Calculations on V9Se8 (space group P1) with r2SCAN meta-GGA yield a lattice constant a of 6.700 Å, a lattice constant b of 6.758 Å, a lattice constant c of 6.797 Å, a density of 6.291 g/cm³, a mean distance to the nearest neighbour of 2.477 Å and a shortest distance from Se to its first shell of neighbours of 2.417 Å.
Calculations on In3PAsSb (space group Pm) (-3.6% uniaxial strain along [100]) with r2SCAN meta-GGA (remark: doubtful) yield an extinction coefficient at 589 nm of 0.988.
Calculations on tin monoxide (space group Cmce, no. 64) (at 6 GPa) with HSE06+D3 yield a calculated smallest direct gap of 2.096 eV and a hole mass (harmonic mean over directions) of 0.709 m_e. Experiment gives SnO (P4/nmm) at ambient pressure a smallest direct gap of 2.27 eV.
With r2SCAN meta-GGA, we obtain for Pt2Al3 (space group P-3m1) (+2.4% uniaxial strain along [0001]) a density of states within about 0.2 eV of the Fermi level of 0.161 states/eV per atom, an energy relative to the unstrained cell of 7.145 meV/atom and a uniaxial stress, positive in tension of 5.870 GPa.